Calculated properties

formula  space group  case  method  remark  result
CrHfIr6  #123  -  SevenNet-l3i5 (machine-learned potential)  -  isotropic shear modulus μ (Hill approximation) 133.8 GPa; VRH-averaged elastic modulus E 348.9 GPa; elastic stiffness coefficient c11 485.7 GPa; elastic stiffness coefficient c12 151.8 GPa; elastic stiffness coefficient c13 236.9 GPa; elastic stiffness coefficient c33 440.7 GPa
Si7Sn3  #8  -  PET-OMat-S (machine-learned potential)  -  isotropic shear modulus μ (Hill approximation) 42.56 GPa; VRH-averaged elastic modulus E 105.0 GPa; Poisson's ratio from the Hill-averaged bulk and shear moduli 0.234; Vickers hardness (empirical model) 6.427 GPa; longitudinal sound velocity v_l (polycrystalline) 5.719 km/s; transverse wave speed c_T in a polycrystalline solid 3.372 km/s
CoNiSb4V2  #162  -  PET-OMat-S (machine-learned potential)  -  isotropic shear modulus μ (Hill approximation) 52.62 GPa; VRH-averaged elastic modulus E 137.6 GPa; highest zone-center phonon frequency of the computed cell 270.5 1/cm; energy per atom referenced to the P-3m1 atomic arrangement -2.878 meV per atom; Poisson's ratio from the Hill-averaged bulk and shear moduli 0.308; longitudinal sound velocity v_l (polycrystalline) 4.880 km/s
F6GaY  #225  -  GGA-PBEsol  -  isotropic shear modulus μ (Hill approximation) 39.22 GPa; VRH-averaged elastic modulus E 103.4 GPa; elastic stiffness coefficient c11 238.3 GPa; elastic stiffness coefficient c12 23.17 GPa; elastic stiffness coefficient c44 16.78 GPa
Ag3Ni12Pd  #123  -  PET-OMat-S (machine-learned potential)  -  isotropic shear modulus μ (Hill approximation) 69.91 GPa; VRH-averaged elastic modulus E 184.8 GPa; elastic stiffness coefficient c11 227.9 GPa; elastic stiffness coefficient c12 145.0 GPa; elastic stiffness coefficient c13 145.1 GPa; elastic stiffness coefficient c33 226.9 GPa
MnFePtCo  Imm2  -  MACE-MPA-0 (machine-learned potential)  -  isotropic shear modulus μ (Hill approximation) 84.25 GPa; VRH-averaged elastic modulus E 217.6 GPa; highest zone-center phonon frequency of the computed cell 250.3 1/cm; Poisson's ratio from the Hill-averaged bulk and shear moduli 0.291; longitudinal sound velocity v_l (polycrystalline) 4.947 km/s; transverse wave speed c_T in a polycrystalline solid 2.686 km/s
tetragonal LaO4V  #141  -  r²SCAN  -  isotropic shear modulus μ (Hill approximation) 35.50 GPa; VRH-averaged elastic modulus E 96.63 GPa; elastic stiffness coefficient c11 200.7 GPa; elastic stiffness coefficient c12 35.71 GPa; elastic stiffness coefficient c13 78.23 GPa
Sr2NiTaO6  Fm-3m  -  CHGNet 0.3.0 (machine-learned potential)  -  isotropic shear modulus μ (Hill approximation) 48.78 GPa; VRH-averaged elastic modulus E 130.4 GPa; elastic stiffness coefficient c11 183.8 GPa; elastic stiffness coefficient c12 107.6 GPa; elastic stiffness coefficient c44 57.52 GPa; Poisson's ratio from the Hill-averaged bulk and shear moduli 0.337
Au2HfSe3  #12  -  PET-OMat-S (machine-learned potential)  -  isotropic shear modulus μ (Hill approximation) 9.10 GPa; VRH-averaged elastic modulus E 24.35 GPa; Poisson's ratio from the Hill-averaged bulk and shear moduli 0.338; longitudinal sound velocity v_l (polycrystalline) 2.026 km/s; transverse wave speed c_T in a polycrystalline solid 1.001 km/s; Debye temperature derived from elastic moduli 114.9 K
LiS  #194  -  GGA-PBEsol  -  isotropic shear modulus μ (Hill approximation) 21.45 GPa; VRH-averaged elastic modulus E 54.37 GPa; elastic stiffness coefficient c11 74.51 GPa; elastic stiffness coefficient c12 33.33 GPa; elastic stiffness coefficient c13 6.77 GPa
F6MnTi  #225  -  GGA-PBEsol  -  isotropic shear modulus μ (Hill approximation) 30.34 GPa; VRH-averaged elastic modulus E 81.06 GPa; elastic stiffness coefficient c11 184.3 GPa; elastic stiffness coefficient c12 31.30 GPa; elastic stiffness coefficient c44 14.46 GPa; maximum spin magnetic moment on a single atom 4.518 Bohr magnetons
Sc2MnPt9  I4/mmm  I4/mmm order with 67% unlike pairs  PET-OMat-S (machine-learned potential)  not the ground state  isotropic shear modulus μ (Hill approximation) 77.21 GPa; VRH-averaged elastic modulus E 200.0 GPa; highest zone-center phonon frequency of the computed cell 266.5 1/cm; energy per atom referenced to the P4/mmm atomic arrangement 11.82 meV per atom; Poisson's ratio from the Hill-averaged bulk and shear moduli 0.295; longitudinal sound velocity v_l (polycrystalline) 3.987 km/s